crystal & symmetry & system & functional & remark & result \\
\hline
hafnium germanide (Hf$_2$Ge) & I4/mcm, tetragonal & r2SCAN lattice parameters and atomic positions & HSE06 + Boltzmann transport with a constant mean free path & not checked against measurements & transverse orbital magnetoresistance Δρ/ρ (averaged over three axes, with field times mean free path at 100 T nm) 3.0 %; transverse orbital magnetoresistance Δρ/ρ (averaged over three axes, with field times mean free path at 1000 T nm) 66 %; longitudinal orbital magnetoresistance Δρ/ρ (averaged over three axes, with field times mean free path at 100 T nm) 1.3 %; longitudinal orbital magnetoresistance Δρ/ρ (averaged over three axes, with field times mean free path at 1000 T nm) 18 % \\
α-quartz SiO2(0001) with 9.7 geminal silanols per nm² & - & etch step (*O)2SiF(OH) + H2O(g) → (*O)SiF(OH)2 + *OH (H2O breaking the Si-O back bond), 1.44 nm² cell & r²SCAN+rVV10 & - & zero-point correction to the activation barrier (from the adsorbed state) -0.09 eV; zero-point correction to the transition-state energy (relative to the separated reactants) 0.01 eV; zero-point correction to the adsorption energy before reaction 0.09 eV; zero-point correction to the reaction energy (from the separated reactants to the product) 0.09 eV \\
intermetallic YPt$_2$Sn & P6$_3$/mmc, hexagonal & r2SCAN lattice parameters and atomic positions & LAK & - & product ρλ of resistivity and mean free path (constant mean free path, along a) 12.2 ×10⁻¹⁶ Ω m²; product ρλ of resistivity and mean free path (constant mean free path, along c) 27.9 ×10⁻¹⁶ Ω m²; product ρλ of resistivity and mean free path (constant mean free path, from the conductivity's mean over directions) 15.0 ×10⁻¹⁶ Ω m² \\
hafnium cobalt silicide (HfCo$_2$Si$_2$) & I4/mmm, tetragonal & r2SCAN lattice parameters and atomic positions & PBEsol + Boltzmann transport with a constant relaxation time & the same calculation in r2SCAN missed its lab check on Hall coefficients for a constant mean free path; a component's sign depends on the scattering that is assumed & ordinary weak-field Hall coefficient at 295 K (negative if electron-like) (field along a) 1.44 ×10⁻¹⁰ m³/C; ordinary weak-field Hall coefficient at 295 K (negative if electron-like) (field along c) 1.67 ×10⁻¹⁰ m³/C; ordinary weak-field Hall coefficient at 295 K (negative if electron-like) (averaged over directions) 1.52 ×10⁻¹⁰ m³/C \\
the gas-phase dissociative ionization e⁻ + pyrrolidine → NC4H8 + H⁺ + 2 e⁻ & - & - & PBE0-D3(BJ)//ωB97X-D3(BJ) & - & thermochemical threshold energy at 0 K 17.30 eV \\
otherwise H-terminated 4H-SiC(11-20) & - & band of the Si-H stretch of SiH bonded to three C (the lower in wavenumber of 2 such; one mode per cell) at the reacting site before the step SiH4(g) → SiH3* + H* (at two bonded surface atoms (bare Si and bare C)), computational cell 1.1 nm² in area & rev-vdW-DF2 & - & harmonic wavenumber 2072 cm-1 \\
dissociation of adsorbed Ta(NH$_2$)F$_3$ to adsorbed TaF$_3$ and NH$_2$ on N-terminated ε-TaN(10-11) & - & - & rev-vdW-DF2 & this method puts whole depositions too far uphill & reaction energy (each species adsorbed separately) -0.30 eV \\
amorphous Al$_2$O$_3$ film surface with an areal OH density of 7.2/nm² & - & reaction O-H* + Ru(tmm)(CO)3 → O-Ru(CO)3(tmm·H)* (Ru(tmm)(CO)3 = tricarbonyl(trimethylenemethane)ruthenium) at a full inhibitor layer of acetic acid (bound by AcOH + OH* → C2H3O2* + H2O; 5.4 per nm²), less one molecule per cell,, 1.11 nm² of surface per supercell & HSE06-D3(BJ)//r²SCAN+rVV10 & not checked against measurements; one patch of a glass that a learned potential made; the reference layer relaxed to a lower form; the slab has a lower form & transition-state energy (relative to the separated reactants) 1.39 eV; activation barrier (from the adsorbed state) 2.00 eV; shift of the transition-state energy by the inhibitor (inhibited less uninhibited surface, each at its best site) 0.74 eV; reaction energy (from the separated reactants to the adsorbed products) 0.96 eV \\
the reaction cyclo[CCHCH(O)CHCH]* + O* → cyclo[CCCH(O)CHCH]* + OH* on Ir(211) & - & - & harmonic transition-state theory on RPBE//rev-vdW-DF2 & - & log10 of the forward rate constant in s⁻¹ (200 °C, per site at unit coverages) -6.4; log10 of the forward rate constant in s⁻¹ (300 °C, per site at unit coverages) -3.0; log10 of the forward rate constant in s⁻¹ (400 °C, per site at unit coverages) -0.5; log10 of the backward rate constant in s⁻¹ (300 °C, per site at unit coverages) -0.9 \\
the gas-phase reaction GeH4 + H2O → GeH3(OH) + H2 & - & - & transition-state theory on CCSD(T)//PBE0-D3(BJ) & not checked against measurements; the barrier from the reactants' complex may be much higher & log10 of the rate per molecule in s⁻¹ under 100 Pa of the co-reactant (200 °C) -19.1; log10 of the rate per molecule in s⁻¹ under 100 Pa of the co-reactant (300 °C) -15.0; log10 of the rate per molecule in s⁻¹ under 100 Pa of the co-reactant (400 °C) -12.1 \\
pair of neutral Al and Mo atoms in vacuum & - & lowest state identified, spin-unrestricted SCF & scalar-relativistic MP2 & unlike r2SCAN's & net number of unpaired spins (0.7 Å apart) 3; net number of unpaired spins (1.2 Å apart) 1 \\
h-boron nitride & P6$_3$/mmc, hexagonal & $\mathrm{Ta_{i}}$ defect & HSE06 & a lower state may be missing; this method missed its lab check on levels & emission width at 300 K (hole capture at charge 0) 0.56 eV \\